Simulation summary

Compound; System; Theory; Remark; Result
Cu(111) with its terrace covered by 4.6 Cl per nm²; etch step *CuCl + *Cl → CuCl2(g) (the Cu is an adatom, and takes Cl from the terrace), A = 0.88 nm² per surface cell; r2SCAN+rVV10; not checked against measurements; "activation barrier 0.11 eV; reverse barrier (from the adsorbed products) 0.43 eV"
Si dopant at the coincident-lattice interphase boundary between Cu(111) and body-centred cubic Ta(110); 0.78 nm² of interface per solute atom, supercell with 14:10 surface cells, rotation angle 10.2°, in-plane strains in Ta of 3.1% and -2.7%; r²SCAN; "not checked against measurements; an idealized interface, with no sites tried inside the Ta; the conductor would break within itself first"; free-surface segregation energy from a substitutional site in bulk Cu (negative if bound) (solute on the Cu fracture surface) -0.43 eV
gaseous PH(OH); name: hydrido(hydroxo)phosphorus; r2SCAN-D4//ωB97X-D3(BJ); not checked against measurements; "vertical ionization energy 8.66 eV; adiabatic ionization energy 8.54 eV; vertical electron affinity 0.27 eV; adiabatic electron affinity 0.59 eV; anion vertical detachment energy 0.88 eV"
the reaction NH3* → NH2* + H* on Ir(111) precovered with 13.6 F per nm²; 1.03 nm² cell; r2SCAN+rVV10//rev-vdW-DF2; "the same calculation in rev-vdW-DF2 missed its lab check on clean surfaces' barriers; any barrier to entering the layer is left out"; energy of the transition state relative to the gas-phase reactant -0.99 eV
Si(100)-(2×1) slab fully Cl-capped at the dimers, one Cl per dimer atom; etch step (*Si)2(*SiCl)Si• + IF5(g) → (*Si)2(*SiCl)SiF + IF4(g) (the dangling bond taking F from IF5), A = 1.18 nm² per surface cell; HSE06-D3(BJ)//r2SCAN+rVV10 with a ωB97M-V cluster correction; "r2SCAN+rVV10 missed its lab check on barriers; semilocal DFT tends to lower or remove radicals' barriers"; "activation barrier (from the adsorbed state) 0.36 eV; transition-state energy (relative to the separated reactants) 0.09 eV"
P in place of one Co atom 3.8 Å below the Si-terminated CoSi2(111) surface; -; rev-vdW-DF2; -; "height of P above the clean surface's top atoms -3.65 Å; displacement of P from the lattice site 0.13 Å; distance from P to the nearest Si 2.48 Å; Bader charge of P -1.39 e; largest displacement of a host atom 0.34 Å"
4H-SiC; Moᵢ center, at the global minimum of its migration energy profile; PBEsol; "a rival form or path lies close; the supercell may bias an open shell's anisotropy; not checked against measurements"; "lowest principal value of the elastic dipole (positive if it expands the crystal) (charge +1, Fermi level at the valence band top) 8.6 eV; middle principal value of the elastic dipole (positive if it expands the crystal) (charge +1, Fermi level at the valence band top) 25.5 eV; highest principal value of the elastic dipole (positive if it expands the crystal) (charge +1, Fermi level at the valence band top) 25.5 eV"
the gas-phase reaction GeBr3 → GeBr2 + Br; -; PBE0-D3(BJ); -; "bond dissociation enthalpy at 298 K 154.9 kJ/mol; reaction entropy at 298 K and 1 bar 125 J/(mol K)"
dissociation of adsorbed SiCl₃CH₃ into adsorbed SiCl₂CH₃ and Cl on the Co/Si-terminated CoSi(100) surface; -; rev-vdW-DF2; "this method missed its lab check; DFT didn't follow the whole path"; energy of the transition state relative to the gas-phase reactant -0.39 eV
the gas-phase dissociative ionization e⁻ + MoBr5 → MoBr4 + Br⁺ + 2 e⁻; -; ωB97M-V//ωB97X-D3(BJ); not checked against measurements; thermochemical threshold energy at 0 K 12.67 eV
homogeneous gas reaction in which AlH(CH₃)₂ and SiH₂I₂ swap ligands to yield AlH(CH₃)I and SiH₂ICH₃; -; CCSD(T)//ωB97X-D3(BJ); not checked against measurements; reaction enthalpy at 298 K -87.0 kJ/mol
(Y, Al) co-substituted perovskite CaTiO₃ (6 Y on Ca sites and 6 Al on Ti sites per 8 formula units); one quasi-random cell, stress-free, space group Pm, pseudocubic axes a ≤ b ≤ c, single domain at 0 K and fixed strain; LDA; "the same calculation in r2SCAN+rVV10 missed its lab check; the perovskite cell's tilts and polarity may come from its cation order; r2SCAN+rVV10 overestimates undoped CaTiO3's permittivity"; "mean static permittivity 20.8; static permittivity along a 23.1; static permittivity along b 20.0; static permittivity along c 19.3"